DFT results

aluminium nitride, substitutional Ni on the Al site, charge 0, spin 3/2, about C3v symmetry, nucleus: Al with 4 N at 1.89 to 1.90 Å, 3.07 Å from the atom with the most spin, mean of 3 alike by r2SCAN on HSE06 geometries -> ²⁷Al nuclear quadrupole coupling constant (NQCC) 1.79 MHz, site spin magnetisation (Voronoi-cell integration) 0.006 electrons
carbon (Fd-3m), C–Ge defect pair (C_i–Ge_C), charge -1, spin 1/2, about Cs symmetry, nucleus: Ge with 5 C at 1.80 to 2.08 Å, part of the defect, 2.43 Å from the atom with the most spin by HSE06 hybrid DFT (remark: the isotropic part lacks core polarization) -> ⁷³Ge principal hyperfine coupling constant of smallest magnitude -1.04 MHz, ⁷³Ge A-tensor principal component (second largest in magnitude) -1.09 MHz, largest-magnitude principal value of the ⁷³Ge hyperfine tensor -1.55 MHz
MoO2I2* dissociation to MoO2I* + I* on C2H5/Mo(110) with 3.6 C2H5 species/nm², 1.12 nm² cell by RPBE//rev-vdW-DF2 (remark: the layer rearranges into a higher form than its reference, and a lower one may exist; no saddle, as the path falls straight to the products; the top lies below the separated reactants or products) -> energy of the highest point on the proposed path relative to the adsorbed reactant -0.17 eV, apparent barrier along the proposed path, referenced to the gas-phase reactant -2.72 eV
bare anatase TiO2(101), O atom (bonded to H and O; donating an H bond to O) of intact adsorbed H2O2, coverage 0.86 per nm² by r2SCAN on r2SCAN+rVV10 geometries (remark: less sure, as electrons probably drifted into a level that the hole pulls down) -> Bader charge on core-ionised O, counting the hole's positive charge -0.34 e, gain in QTAIM electron population of the adsorbate due to the core hole (exaggerates the charge transfer) 0.29
N at the Σ17 (410)[001] symmetric tilt CSL boundary in fcc Cu, interstitial, 1.26 solute atoms per nm² by PBEsol + Landauer transport (remark: the same calculation in r2SCAN missed its lab check on pure metals' clean boundaries; may not be converged) -> RA_doped − RA_clean 0.181 fΩ m², area-normalized resistance 0.309 fΩ m², average electron reflection coefficient 26.0 %, specific Landauer conductance (per unit area) 0.8425 ×10¹⁵ S/m²
fluorinated monoclinic HfO2(-111) surface (18.3 F/nm²), C atom (bonded to 3 H and N; C-N 1.49 Å) of intact adsorbed Ta(NMe2)5, coverage 0.76 per nm² by HSE06 ΔSCF on r2SCAN+rVV10 geometries (remark: its lab check passed, but had no case like this; the surface is metastable, as it has a lower form; a bond of the surface opens) -> C 1s core-level binding energy (CLBE, from the surface's pre-adsorption vacuum level, aligned to one measured peak) 292.21 eV
gallium(III) nitride, N–Sc defect pair (N_i–Sc_Ga), net spin 1 μB at charge 0 and 0 μB at charge -1 by HSE06 + one-dimensional multiphonon theory (remark: other routes probably dominate; depends on where the coupling is taken; such values missed their lab check badly, and real capture can be far faster) -> hole-capture cross section of the -1 charge state at 300 K, direct multiphonon process 1.5e-20 cm², hole-capture cross section of the -1 charge state at 150 K, direct multiphonon process 9e-21 cm², hole-capture cross section of the -1 charge state at 450 K, direct multiphonon process 4.8e-20 cm², direct multiphonon hole capture coefficient at 300 K for the defect in charge state -1 1.5e-13 cm³/s, local Arrhenius activation energy of the cross-section for capturing a hole at charge -1, near 300 K 0.05 eV
breaking of the Ti–O bond in the TiO2 model compound Ti(OH)3-OTi(OH)3 by the HO2⁻ ion (its O–O bond remaining unbroken) under aqueous conditions, 3 further explicit waters, etchant at 1 mol/L, a path on which the metal first binds the new group by ωB97M-V/SMD//B3LYP-D4 (remark: this method missed its lab check; the metal has fewer neighbors than in many solids, so may react far more easily than its film; the metal may hold too few waters; ωB97M-V's barriers on metals are below measured ones; forms with a further bridge, which can be much lower, were left out) -> gas-phase electronic component of the free-energy barrier at 25 °C 93.9 kJ/mol, ΔΔG‡_solv (continuum model, 25 °C) -53.7 kJ/mol, ZPE contribution to ΔG‡ at 25 °C -5.5 kJ/mol, ΔH_therm contribution to ΔG‡(25 °C) 1.2 kJ/mol, −TΔS‡ at 25 °C -2.3 kJ/mol